We ran the study of a defect (r2SCAN, against HSE06's band edges) on interstitial H in Re₃Ag₂Se₆ (No. 15) and found that its defect formation enthalpy at mid-gap EF under the growth conditions most favourable to the defect is 1.48 eV and its formation energy of interstitial H⁺ with the Fermi level at the valence band maximum is 0.85 eV. We ran r2SCAN on NaSiCN₃ (No. 29) and found that its ΔHf is -0.7 eV/atom.